* Σ37 (750)[001] symmetric tilt grain boundary in fcc Rh: PBEsol + Landauer transport (remark: the same calculation in r2SCAN missed its lab check) resistance-area product 0.243 fΩ m², electron reflection coefficient R (mean) 36.1 %, Landauer conductance per unit cross-sectional area 1.486 ×10¹⁵ S/m²
* the gas-phase dissociative ionization e⁻ + CuF(dmap) → CuF⁺ + dmap + 2 e⁻, dmap: 1-dimethylamino-2-propoxo: B2GP-PLYP-D3(BJ)//ωB97X-D3(BJ) (remark: not checked against measurements) reaction threshold energy from thermochemistry at 0 K 14.04 eV
* amorphous InGaZnO4 (cooled at 3 K/ps), O atom (bonded to 2 Ga and 1 Zn; 3.92 Å from the defect) at an O vacancy holding one H (charge +1; as H on metal; the missing O was bonded to 2 In and 1 Zn; nearest metals Zn at 2.1 Å, In at 2.1 Å, In at 2.1 Å, Ga at 3.0 Å and Zn at 3.5 Å): r²SCAN (remark: such values missed their lab check; a learned potential made the glass; the sign means little, as η is near 1) ¹⁷O QCC (C_Q) 4.79 MHz, asymmetry parameter η of the electric field gradient tensor 0.96
* AlHf3N in No. 63, crystal structure from r2SCAN, cell edges a, c, b in order of increasing length: r²SCAN resistivity–mean free path product for transport along a, constant-λ approximation 8.20 ×10⁻¹⁶ Ω m², resistivity–mean free path product for transport along b, constant-λ approximation 56.5 ×10⁻¹⁶ Ω m², ρ₀λ product along c (constant mean free path approximation) 18.3 ×10⁻¹⁶ Ω m², resistivity × mean free path (constant MFP, based on direction-averaged conductivity) 15.4 ×10⁻¹⁶ Ω m²
* bare α-quartz SiO2(0001), closed by siloxane bridges, etch step (*O)4Si + HF(g) + NH3(g) → (*O)3SiF + *OH + NH3(g) (HF breaking the Si-O back bond, with NH3 as the proton's relay), in-plane cell area of 1.44 nm²: HSE06-D3(BJ)//r2SCAN+rVV10 with a ωB97M-V cluster correction (remark: not checked against measurements) combined adsorption energy E_ads of both molecules in the pre-reaction complex (negative if favourable) -0.89 eV
* gaseous Mg(OH)⁺, singlet, cation of: hydroxomagnesium: ωB97X-D3(BJ) interatomic distance d(Mg-O) 1.700 Å
* gaseous CaH, name: calcium monohydride: ωB97M-V without VV10//ωB97X-D3(BJ) permanent dipole moment 2.69 D
* MoOBr4* dissociation to MoOBr3* and Br* on Mo/Si-terminated t-MoSi2(110): r2SCAN+rVV10//rev-vdW-DF2 (remark: this method puts whole depositions too far uphill) reaction energy with each species adsorbed separately -0.71 eV
* bare MgO(100) surface, Si atom (bonded to 3 Cl and Si) of intact adsorbed Si2Cl6, θ = 0.71 nm⁻²: r2SCAN+rVV10 (remark: a bond of the surface opens) minimum bond distance r_min(Si–Cl) 2.04 Å, longest Si-Cl bond distance 2.07 Å, d(Si–Si) 2.40 Å, Δz above the uppermost heavy atom of the adsorbate-free surface 3.4 Å
* bare W(110), reaction [C2H3O2]* + Mo(CO)6 → [C2H3O2]Mo(CO)5* + CO at a full inhibitor layer of acetic acid (bound by AcOH → C2H3O2* + ½ H2; 7.4 per nm²), less one molecule per cell,, 1.48 nm² cell: r2SCAN+rVV10 (remark: not checked against measurements; a lower path may exist) apparent barrier (transition state vs. separated reactants) 1.69 eV, activation energy from the adsorbed state 2.05 eV
* Cu in No. 225: r²SCAN (remark: not checked against measurements) bulk Sharvin conductance per unit area in the [1-10] direction at 300 K 1.17 ×10¹⁵ S/m²
* unimolecular decomposition SO2Br⁻ → O⁻ + SOBr in vacuum: ωB97M-V//ωB97X-D3(BJ) (remark: not checked against measurements) dissociation energy (T = 0 K) 6.40 eV
* Ti5Si3(0001) slab with Si/Ti termination and an adsorbed layer of Si atoms, A = 1.44 nm²: optB88-vdW//rev-vdW-DF2 (remark: not checked against measurements; lies above a mixture of thinner and denser layers in rev-vdW-DF2; its magnetic state may differ from rev-vdW-DF2's; the program warned about an electronic state) integral formation energy per adsorbate at 8.3 nm⁻², SiH4(g)/H2(g) references -0.21 eV, integral formation energy per adsorbate at 10.4 nm⁻², SiH4(g)/H2(g) references -0.20 eV, integral formation energy per adsorbate at 12.5 nm⁻², SiH4(g)/H2(g) references -0.17 eV
* P substituting for Co at the coincidence interface of Si-terminated CoSi2(111) with Ru(0001), substituting for Co 1.4 Å from the interface plane, one solute atom per 0.86 nm², matched at 7:13 surface cells, rotated by 5.2°, Ru strained by 2% and 2%: r²SCAN (remark: not checked against measurements; an idealized interface, with no sites tried inside the Ru) ΔE_seg from a substitutional site in bulk CoSi2 (negative = attractive) 0.42 eV
* B20 CoSi in P213, averaged over orientations, single crystal with fully diffuse surfaces: RPBE + a Boltzmann size-effect model (remark: not checked against measurements; its bulk resistivity comes from a calculation that missed its lab check; leaves out conduction by topological surface states) square-wire resistivity at 295 K and 5 nm linewidth 319 uOhm cm, square-wire resistivity at 295 K and 10 nm linewidth 205 uOhm cm, square-wire resistivity at 295 K and 20 nm linewidth 142 uOhm cm, square-wire resistivity at 295 K and 50 nm linewidth 99.8 uOhm cm
* 2×1-reconstructed clean Si(001) surface at −1.5% biaxial in-plane strain, reaction SiH2Cl2(g) → SiH2Cl* + Cl* (dissociative adsorption; the two halves go to the two atoms of one dimer) at whichever two nearby dimer atoms give the lowest path (bare Si and bare Si), surface supercell of 2.29 nm²: HSE06-D3(BJ)//r2SCAN+rVV10 (remark: r2SCAN+rVV10 missed its lab check on barriers) activation barrier relative to the adsorbed state 0.09 eV, apparent activation energy (TS relative to the separated reactants) -0.52 eV, reverse reaction barrier 1.96 eV, overall reaction barrier, maximum energy rise from any state to a subsequent state 0.09 eV
* crystalline InAs (F-43m) containing 6.25 Al_In impurities per hundred In sites (1.1×10²¹ cm⁻³), ordered neutral dopants, r2SCAN+rVV10 lattice parameters of the pristine host, spin-orbit coupling neglected: LAK on r2SCAN geometries (remark: not checked against measurements) relative conduction band velocity at E_F assuming one electron per dopant (doped over undoped, with the dopant-array band-folding correction) 0.99, spectral weight of the unfolded conduction band at the hypothetical E_F for n = N_dopant 98 %, contribution of aluminum orbitals to the conduction band at the hypothetical Fermi surface for one electron per dopant 1.7 %, projection of the pristine host conduction band onto the atom the dopant replaces, at the Fermi energy assuming one electron per dopant 3.3 %
* a-GaZnO (Ga:Zn = 1:5), Ga atom (bonded to 4 O; 2.39 Å from the defect) at interstitial H (charge -1; as a hydroxyl; nearest metals Ga at 2.4 Å, Zn at 2.5 Å, Zn at 2.5 Å, Zn at 2.6 Å and Zn at 3.0 Å): r²SCAN (remark: not checked against measurements; a learned potential made the glass; it may ionize in a larger cell; metals trap two of the electrons, and in HSE06 such forms are almost never as stable as charge +1; includes a lasting rearrangement of the glass; without the cell's charged background, about 0.2 eV higher per unit of positive charge; with the core hole its sign may differ) Ga 1s binding energy shift in the initial-state approximation, relative to the Ga mean in the pristine film 0.08 eV, ΔE_B(Ga 1s, initial state) with respect to the same site in the defect-free cell -0.05 eV
* the gas-phase dissociative electron attachment e⁻ + CHF2OCH3 → CH3OCHF + F⁻, parent molecule: difluoromethyl methyl ether: CCSD(T)//ωB97X-D3(BJ) (remark: not checked against measurements) reaction threshold energy from thermochemistry at 0 K 1.98 eV
* additional C atom in a-Ta4N5, in one cell, at the most stable site, with nearby atoms Ta 2.10, Ta 2.15, Ta 2.19, Ta 2.22, Ta 2.26 Å away: r²SCAN (remark: a learned potential made the glass) net Bader charge of the carbon atom -1.64 e, approximate partial atomic volume of carbon 5.3 Å³, max. displacement u_max of the host atoms (reached by Ta) 1.37 Å
* Ca-doped wurtzite ZnO with Ca on 25% of cation sites, (0001) film, in-plane biaxial strain -1%, a single quasi-random Zn36Ca12O48 configuration: LDA (remark: not checked against measurements) k_t² 15.7 %
* amorphous Si3N4 with 4.3 NH2 and 4.3 NH per nm², RuO4 adsorbed, 1.16 nm² cell: transition-state theory on optB88-vdW//r2SCAN+rVV10 (remark: not checked against measurements; an electron probably moves on adsorption; its electronic state is in doubt; one patch of a glass that a learned potential made; the slab has a lower form) Arrhenius activation energy E_a,des for desorption of the intact molecule, T = 250 °C 0.78 eV, log10 of the molecular desorption rate constant in s⁻¹ at 150 °C 8.5, log10 of the molecular desorption rate constant in s⁻¹ at 250 °C 10.3, log10 of the molecular desorption rate constant in s⁻¹ at 350 °C 11.5, log10 of the molecular desorption rate constant in s⁻¹ at 450 °C 12.3
* a-In–Ga–Zn–O with cation ratio In:Ga:Zn = 3:1:1, Zn atom (neighbours O at 1.92, 1.96, 2.08, 2.08 and 2.19 Å; nearest metal Zn at 2.61 Å; 3.9 Å from the defect) at interstitial H (charge 0; as H on metal; nearest metals In at 1.9 Å, Ga at 2.0 Å, Zn at 2.4 Å, In at 3.5 Å and Zn at 3.6 Å): HSE06 on r2SCAN geometries (remark: a learned potential made the glass; the structure isn't a minimum in HSE06; this form is never the stable one in HSE06) s-projected atomic spin population (PAW sphere) -0.005 electrons, n_p↑ − n_p↓ within the atomic PAW sphere 0.001 electrons, d contribution to the atomic spin moment inside the PAW sphere 0.014 electrons
* gas-phase dissociative ionization e⁻ + PH2(iPr) → PH(iPr)⁺ (rearranged) + H + 2 e⁻: ωB97M-V//ωB97X-D3(BJ) (remark: not checked against measurements) reaction threshold energy from thermochemistry at 0 K 11.11 eV